Simulation summary

the gas-phase reaction SiH2(NHtBu)2 + HF → SiHF(NHtBu)2 + H2 was studied in r2SCAN-D4//PBE0-D3(BJ) (remark: not checked against measurements; the barrier from the reactants' complex may be much higher), where its activation enthalpy at 298 K (one step, from separated reactants) equals 86.4 kJ/mol.
the gas-phase reaction Sn(OMe)2 → SnH(OMe) + HCHO was studied in PBE0-D3(BJ) (remark: not checked against measurements; the saddle lies below the separated products), where its activation enthalpy at 298 K (one step) equals 148.6 kJ/mol and its activation entropy at 298 K and 1 bar (one step) equals 2 J/(mol K).
Within ωB97M(2)//PBE0-D3(BJ), the gas-phase reaction Pt(MeCp)Me3 + H2O → Pt(MeCp)Me2(OH) + CH4 (remark: not checked against measurements; the barrier from the reactants' complex may be much higher) is found to have an activation enthalpy at 298 K (one step, from separated reactants) of 188.2 kJ/mol.
the gas-phase reaction SiH2F2 → SiHF + HF was studied in optB88-vdW//PBE0-D3(BJ) (remark: the same calculation in ωB97M-V missed its lab check on main-group barriers), where its activation enthalpy at 298 K (one step) equals 339.3 kJ/mol.
Within ωB97M-V//ωB97X-D3(BJ), the gas-phase addition reaction of CrO2Cl2 with H2 giving Cr(OH)2Cl2 (remark: not checked against measurements) is found to have an activation enthalpy at 298 K (from separated reactants, singlet path) of 127.8 kJ/mol.
the gas-phase reaction Al(CH3CH(CH3)O)I2 → AlHI2 + CH3C(CH3)O was studied in r2SCAN+rVV10//PBE0-D3(BJ) (remark: the same calculation in ωB97M-V missed its lab check on main-group barriers; the saddle lies below the separated products), where its activation enthalpy at 298 K (one step) equals 103.7 kJ/mol.
Within CCSD(T)//PBE0-D3(BJ), the gas-phase reaction Ti(NEt2)(OMe)3 → Ti(NHEt)(OMe)3 + C2H4 (remark: not checked against measurements) is found to have an activation enthalpy at 298 K (one step) of 275.1 kJ/mol.
Within RPBE//PBE0-D3(BJ), the gas-phase reaction Zr(N(CH3)2)4 → Zr(CH3NCH2)(N(CH3)2)2 + HN(CH3)2 (remark: the same calculation in ωB97M-V missed its lab check on main-group barriers; the saddle lies below the separated products) is found to have an activation enthalpy at 298 K (one step) of 136.9 kJ/mol.